Simulation summary

1. Cu₅Ca (P6/mmm), face: (1 0 0): DFT (r2SCAN) minimum surface energy among terminations of the (100) plane 0.94 J m-2
2. TiMnSr₂O₆ (Fm-3m), face: (1 0 0): DFT (r2SCAN) minimum surface energy among terminations of the (100) plane 0.87 J m-2
3. Ni₃Ca₂O₈ (C2/m), face: (1 0 0): DFT (r2SCAN) minimum surface energy among terminations of the (100) plane 1.14 J m-2
4. Zr₆ON₂ (Pnnm), face: (1 0 0): DFT (r2SCAN) minimum surface energy among terminations of the (100) plane 1.81 J m-2, work function of the most stable (100) termination 4.01 eV
5. Nb₇BaO₉ (P4/mmm), face: (1 0 0): DFT (r2SCAN) minimum surface energy among terminations of the (100) plane 0.84 J m-2, work function of the most stable (100) termination 2.46 eV
6. antiperovskite SnCa₃O (Pm-3m), face: (1 0 0): r2SCAN+rVV10 minimum surface energy among terminations of the (100) plane 1.13 J m-2
7. SnGaNi (F-43m), face: (1 0 0): DFT (r2SCAN) minimum surface energy among terminations of the (100) plane 0.64 J m-2, work function of the most stable (100) termination 4.47 eV
8. Zr₅As₂Te₄ (C2/m), face: (1 0 0): DFT (r2SCAN) minimum surface energy among terminations of the (100) plane 0.14 J m-2, work function of the most stable (100) termination 5.21 eV
9. Pt₄Sc₅Si₆ (Immm), face: (1 0 0): DFT (r2SCAN) minimum surface energy among terminations of the (100) plane 1.73 J m-2
10. Zn₃Ta (Pm-3m), face: (1 0 0): DFT (r2SCAN) minimum surface energy among terminations of the (100) plane 1.23 J m-2, work function of the most stable (100) termination 4.15 eV
11. Fe7Co4Ga (P4/mmm), face: (1 0 0): DFT (r2SCAN) minimum surface energy among terminations of the (100) plane 1.68 J m-2, work function of the most stable (100) termination 4.54 eV
12. Zr₃CBi (Cmcm), face: (1 0 0): DFT (r2SCAN) minimum surface energy among terminations of the (100) plane 1.33 J m-2, work function of the most stable (100) termination 4.07 eV
13. InMg₃Y₄ (Im-3m), face: (1 0 0): DFT (r2SCAN) minimum surface energy among terminations of the (100) plane 0.94 J m-2, work function of the most stable (100) termination 3.47 eV